Calculated properties

formula & symmetry & system & functional & remark & result \\
\hline
tetragonal PTO & - & Mn substitutional on Ti & r²SCAN with HSE06 band edges & less sure for a partly filled d or f shell; the host's gap is unsure; this method missed its lab check & acceptor ionization energy (-/0) 1.43 eV; trap depth E$_c$ − E$_t$ (-/0) 1.63 eV; trap level E$_t$ − E$_v$ (2-/-) 1.79 eV; trap depth E$_c$ − E$_t$ (2-/-) 1.27 eV \\
interstitially incorporated Rh in amorphous TeO$_2$ & - & lowest-energy site per supercell, averaged over supercells & DD-PBE0 on r²SCAN geometries & not checked against measurements; a learned potential made the glass & trap level E$_t$ − E$_v$ (+/3+) 1.92 eV; trap level E$_t$ − E$_v$ (-/+) 2.43 eV \\
HZO & Pc & Y substitutional on Hf paired with the H interstitial, ordered alloy, ground-state structure in each charge state & HSE06 & not checked against measurements & trap level E$_t$ − E$_v$ (0/+) 0.45 eV; pressure coefficient of the (+1/0) transition level relative to the valence band maximum -7 meV/GPa; pressure coefficient of E$_C$ − ε(+1/0) 18 meV/GPa \\
galena (PbS) & Fm-3m & interstitial Mg & HSE06 + a hydrogenic model with r²SCAN's band mass & a lower state may be missing; spin-orbit coupling matters here, and is left out; this method missed its lab check & trap level E$_t$ − E$_v$ (+/2+) 0.80 eV; trap depth E$_c$ − E$_t$ (+/2+) 0.00 eV; trap level E$_t$ − E$_v$ (0/+) 0.80 eV; donor ionization energy (0/+) 0.00 eV \\